At the ωB97X-D3(BJ) level, the entrance-channel complex of the gas-phase YCl₃ + SiH₂Cl₂ → YHCl₂ + SiHCl₃ exchange reaction (multiplicity: singlet) shows an Y–Cl distance (bond broken in the reaction) of 2.46 angstrom, a Mayer bond order of the reaction's scissile Y–Cl bond of 0.95, a Si–H distance (bond broken in the reaction) of 1.47 angstrom, a Mayer bond order of the reaction's scissile Si–H bond of 0.96, an Y–H distance (bond formed in the reaction) of 4.06 angstrom and a Mayer bond order of the new Y–H bond made by the reaction of 0.00.